DFT results

compound & space group & case & method & remark & result \\
\hline
(001)-oriented monoclinic Ag$_2$In$_5$ surface & C2/m, #12 & 14.2 Å film & DFT-r2SCAN & - & mean density of states in a window of roughly ±0.2 eV centred on E$_F$ 0.407 states/eV per atom \\
(100)-oriented tetragonal CaPd$_2$As$_2$ surface & I4/mmm, #139 & 4.4 Å film & revPBE & doubtful & mean density of states in a window of roughly ±0.2 eV centred on E$_F$ 0.474 states/eV per atom \\
rhombohedral Li$_2$CuAlAs$_2$ & R3m, #160 & - & PW91 & - & mean density of states in a window of roughly ±0.2 eV centred on E$_F$ 0.059 states/eV per atom \\
(10$\bar{1}$0)-oriented trigonal InAl$_2$ surface & P$\bar{3}$m1, #164 & 15.9 Å film & PBE+D3(BJ) & - & mean density of states in a window of roughly ±0.2 eV centred on E$_F$ 0.448 states/eV per atom \\
(110)-oriented cubic PtNiSi surface & F$\bar{4}$3m, #216 & 7.8 Å film & DFT-PBE & - & mean density of states in a window of roughly ±0.2 eV centred on E$_F$ 0.545 states/eV per atom \\
(111)-oriented fcc cobalt surface & - & 8.1 Å film & DFT-PBE & - & mean density of states in a window of roughly ±0.2 eV centred on E$_F$ 0.812 states/eV per atom; spin polarization near E$_F$ -62.09 %; largest single-site spin moment (m$_{max}$) 1.788 Bohr magnetons \\
(0001)-oriented hexagonal CrSn$_2$ surface & P6$_4$22, #181 & 7.4 Å film & DFT (LDA) & - & mean density of states in a window of roughly ±0.2 eV centred on E$_F$ 0.803 states/eV per atom; spin polarization near E$_F$ 5.47 %; largest single-site spin moment (m$_{max}$) 3.132 Bohr magnetons \\
(110)-oriented tetragonal Mo$_2$Cr surface & I4/mmm, #139 & 6.5 Å film & DFT-PBE & doubtful & mean density of states in a window of roughly ±0.2 eV centred on E$_F$ 1.106 states/eV per atom \\
CaAlSi & - & (11-20) film, about 10 Å thick (on the ordered crystal's own axes), with Cd for the outermost Ca & MS2 & - & mean density of states in a window of roughly ±0.2 eV centred on E$_F$ 0.469 states/eV per atom \\
(10$\bar{1}$0)-oriented hexagonal indium bismuthide surface & P6$_3$/mmc, #194 & 14.4 Å film & DFT-PBE & - & mean density of states in a window of roughly ±0.2 eV centred on E$_F$ 0.556 states/eV per atom \\
MoReS3Se & Pm & sheet, 1 layer & DFT (LDA) & - & mean density of states in a window of roughly ±0.2 eV centred on E$_F$ 0.561 states/eV per atom \\
(11$\bar{2}$0)-oriented rhombohedral Hf$_2$Zr$_2$N$_3$ surface & R3m, #160 & 6.4 Å film & r2SCAN+rVV10 & - & mean density of states in a window of roughly ±0.2 eV centred on E$_F$ 0.591 states/eV per atom \\
CdI2-type iron(II) bromide & - & two-dimensional crystal, 5 layers & rev-vdW-DF2 & - & mean density of states in a window of roughly ±0.2 eV centred on E$_F$ 0.954 states/eV per atom; spin polarization near E$_F$ -100 %; largest single-site spin moment (m$_{max}$) 3.452 Bohr magnetons \\
IrTe2 & C2/m & (010) surface, 4.0 Å film & RPBE & - & mean density of states in a window of roughly ±0.2 eV centred on E$_F$ 0.631 states/eV per atom \\
manganese phosphide & - & (100) slab, about 8 Å thick & DFT (LDA) & - & mean density of states in a window of roughly ±0.2 eV centred on E$_F$ 0.885 states/eV per atom; spin polarization near E$_F$ -9.04 %; largest single-site spin moment (m$_{max}$) 2.433 Bohr magnetons \\
(010)-oriented orthorhombic TiIrSi$_2$ surface & Pmc2$_1$, #26 & 9.3 Å film & DFT-PBE & - & mean density of states in a window of roughly ±0.2 eV centred on E$_F$ 0.694 states/eV per atom \\
(10$\bar{1}$0)-oriented alpha-titanium surface & - & 20.1 Å film & DFT (LDA) & - & mean density of states in a window of roughly ±0.2 eV centred on E$_F$ 1.331 states/eV per atom \\
(100)-oriented orthorhombic Nb$_2$CN surface & Imm2, #44 & 6.0 Å film & DFT-r2SCAN & - & mean density of states in a window of roughly ±0.2 eV centred on E$_F$ 0.592 states/eV per atom \\
rhombohedral PbSnSe$_2$Te & R3m, #160 & two-dimensional crystal, 2 layers & r2SCAN+rVV10+SOC & - & mean density of states in a window of roughly ±0.2 eV centred on E$_F$ 0.363 states/eV per atom \\
PdAl$_2$ & - & (111) slab, about 14 Å thick & rev-vdW-DF2 & doubtful & mean density of states in a window of roughly ±0.2 eV centred on E$_F$ 0.416 states/eV per atom \\
rhombohedral AuGaAl & R$\bar{3}$m, #166 & - & DFT-PBE & - & mean density of states in a window of roughly ±0.2 eV centred on E$_F$ 0.279 states/eV per atom \\
InCu3O2 & R-3m & (0001) surface, 9.8 Å film & DFT-PBE & - & mean density of states in a window of roughly ±0.2 eV centred on E$_F$ 0.050 states/eV per atom \\
NaBi & - & (110) slab, about 12 Å thick ({100} on the underlying cubic axes), with Cd for the outermost Na & DFT (LDA) & doubtful & mean density of states in a window of roughly ±0.2 eV centred on E$_F$ 0.354 states/eV per atom \\
(0001)-oriented hcp rhodium surface & - & 8.8 Å film & DFT-PBE & - & mean density of states in a window of roughly ±0.2 eV centred on E$_F$ 2.109 states/eV per atom \\
gupeiite (triiron silicide) & - & (110)-oriented surface, 5.9 Å film & DFT-PBEsol & doubtful & mean density of states in a window of roughly ±0.2 eV centred on E$_F$ 0.920 states/eV per atom; spin polarization near E$_F$ -35.77 % \\
(100)-oriented monoclinic Au$_2$Cu$_5$ surface & C2/m, #12 & 4.4 Å film & DFT-PBE & - & mean density of states in a window of roughly ±0.2 eV centred on E$_F$ 0.334 states/eV per atom \\
(001)-oriented orthorhombic PtSn$_4$ surface & Ccce, #68 & 6.5 Å film & DFT-PBE & - & mean density of states in a window of roughly ±0.2 eV centred on E$_F$ 0.522 states/eV per atom \\
tetragonal Co$_2$HfSi$_2$ & I4/mmm, #139 & - & DFT-PBE & - & mean density of states in a window of roughly ±0.2 eV centred on E$_F$ 0.492 states/eV per atom \\
(10$\bar{1}$0)-oriented rhombohedral TiCrC$_2$ surface & R$\bar{3}$m, #166 & 5.1 Å film & DFT-PBE & doubtful & mean density of states in a window of roughly ±0.2 eV centred on E$_F$ 0.698 states/eV per atom \\
trigonal ZrSeTe & P3m1, #156 & - & WC & - & mean density of states in a window of roughly ±0.2 eV centred on E$_F$ 0.264 states/eV per atom; mean Fermi speed 4.271 10⁵ m/s \\
(0001)-oriented dhcp aluminum surface & - & 11.7 Å film & DFT-PBE & - & mean density of states in a window of roughly ±0.2 eV centred on E$_F$ 0.439 states/eV per atom \\
(110)-oriented orthorhombic CoNiSi$_2$ surface & Pmm2, #25 & 6.5 Å film & DFT-PBE & - & mean density of states in a window of roughly ±0.2 eV centred on E$_F$ 0.622 states/eV per atom; largest single-site spin moment (m$_{max}$) 0.000 Bohr magnetons \\